compound; case; functional; remark; IR intensity per cell with the field normal to the surface [km/mol]
α-cristobalite SiO2(101) surface with 4.9 single silanol groups per nm²; "band of the O-H stretch of hydrogen-bonded OH bonded to Si (the higher in wavenumber of 2 such; one mode per cell) at the reacting site after the step O-H* + SiMe3(NEt2) → O-SiMe2(NEt2)* + CH4, cell covering 1.6 square nanometres"; rev-vdW-DF2; "not checked against measurements; the product may have lower forms"; 1.1
bare Mo(110) surface; band of the bend of SiH bonded to four Mo (2 modes per cell) at the reacting site after the step SiH2* → SiH* + H* (earlier: SiH4 dissociates at its bond to H, then the fragment gives H to the face), cell covering 1.1 square nanometres; r2SCAN+rVV10; "not checked against measurements; the product may have lower forms"; 0.0
β-Si3N4(0001) with 6.0 NH2 and 6.0 NH per nm²; band of the antisymmetric Si-N stretch of NH bonded to two Si (2 modes per cell) at the reacting site after the step N-H* + HfI4 → N-HfI3* + HI, 1.5 nm² cell; PBEsol; "not checked against measurements; the product may have lower forms"; 16
Si(100)-(2×1), with one H on each dimer atom; "band of the skeletal bend at C bonded to three C and N (mixed with the motion of the slab's own bonds; the lower in wavenumber of 2 such; 3 modes per cell) at the reacting site after the step Si-H* + Mo(NtBu)2(NMe2)2 → Si-Mo(NtBu)2(NMe2)* + HNMe2, 1.2 nm² cell"; r2SCAN+rVV10; "not checked against measurements; the product may have lower forms"; 0.3
hydroxylated α-Al2O3(0001), with 15.3 bridging OH per nm²; "band of the O-H stretch of hydrogen-bonded OH bonded to two Al (the lower in wavenumber of 2 such; one mode per cell) at the reacting site after the step O-H* + (O)2MoF4* → (O)3MoF3* + HF (earlier: MoF6 binds at O-H and loses F as HF, then the grafted group loses F as HF to another O-H), 1.4 nm² cell"; PBEsol; "not checked against measurements; the product may have lower forms"; 77
(10-10) surface of AlN with one NH2 group bonded to each outermost aluminum and one hydrogen atom to each outermost nitrogen; band of the scissor of NH2 bonded to Al and Hf (one mode per cell) at the reacting site after the step N-H* + N-Hf(NH2)3* → (N)2Hf(NH2)2* + NH3 (earlier: HfCl4 binds at N-H and loses Cl as HCl, then NH3 replaces the grafted group's Cl with NH2, releasing HCl (three times)), cell covering 0.9 square nanometres; rev-vdW-DF2; "not checked against measurements; the product may have lower forms"; 2.7
clean Si0.25Ge0.75(001) with the 2×1 reconstruction; band of the bend of SiH bonded to two Ge and Si (2 modes per cell) at the reacting site after the step AsH3(g) → AsH2* + H* (at the two atoms of one dimer (bare Si and bare Si)), cell covering 2.5 square nanometres; rev-vdW-DF2; "not checked against measurements; the product may have lower forms"; 0.5
hydroxylated monoclinic HfO2(001), with 7.6 bridging OH per nm²; "band of the O-H stretch of hydrogen-bonded OH bonded to two Hf (the lower in wavenumber of 2 such; one mode per cell) at the reacting site after the step O-H* + (O)2HfCl2* → (O)3HfCl* + HCl (earlier: HfCl4 binds at O-H and loses Cl as HCl, then the grafted group loses Cl as HCl to another O-H; one surface proton had also moved), 1.1 nm² cell"; PBEsol; "not checked against measurements; the product may have lower forms"; 3.9